First-principles data

Within LDA, TeSeO6 (R-3) is found to have a lowest zone-centre optic mode frequency (negative when imaginary) of 216.0 1/cm. O6TeTiZn (P312) was studied in SevenNet-0 (machine-learned potential), where its lowest zone-centre optic mode frequency (negative when imaginary) equals 63.37 1/cm. Within r²SCAN, ordered Mg0.25Cd0.75S (P-43m) is found to have a lowest zone-centre optic mode frequency (negative when imaginary) of 54.79 1/cm, an average lattice thermal conductivity at 300 K of 9.388 W/(m·K) and a Tr(κL)/3 at 300 K with zero isotopic mass variance of 9.774 W/(m·K). Al3As3Bi2In2 (Imm2) was studied in SevenNet-0 (machine-learned potential), where its lowest zone-centre optic mode frequency (negative when imaginary) equals 29.27 1/cm. HfO4Sn (Pmmm) (on the lattice of SnGeO4) was studied in PBEsol, where its lowest zone-centre optic mode frequency (negative when imaginary) equals -145.3 1/cm. Cd3Hg2SeTe4 (R3m) (-2.4% biaxial strain in the (10-10) plane, other dimensions held) was studied in PBEsol, where its lowest zone-centre optic mode frequency (negative when imaginary) equals 14.20 1/cm. ordered GaSb0.75P0.25 (P-43m) (-1.5% uniaxial strain along [111]) was studied in PBEsol, where its lowest zone-centre optic mode frequency (negative when imaginary) equals 55.06 1/cm. Mo4W5 (I4/mmm) (at 5 GPa) was studied in PBEsol, where its lowest zone-centre optic mode frequency (negative when imaginary) equals 122.3 1/cm. chalcopyrite CdP2Si (+1.5% uniaxial strain along [100], other dimensions held) was studied in N12, where its lowest zone-centre optic mode frequency (negative when imaginary) equals 72.03 1/cm. Within r²SCAN, AsBa2Cs2Sb (P4mm) (at 0.5 GPa) is found to have a lowest zone-centre optic mode frequency (negative when imaginary) of 22.28 1/cm, an ε∞ (isotropic average) of 5.957 and an isotropically averaged refractive index n(λ → ∞) of 2.441. Within MACE-MPA-0 (machine-learned potential), LaMgNi2P2 (P-3m1) is found to have a lowest zone-centre optic mode frequency (negative when imaginary) of 95.50 1/cm. Ca3MoO6 (C2/m) was studied in PBEsol, where its lowest zone-centre optic mode frequency (negative when imaginary) equals -52.75 1/cm, its ε∞ (isotropic average) equals 4.852 and its isotropically averaged refractive index n(λ → ∞) equals 2.203.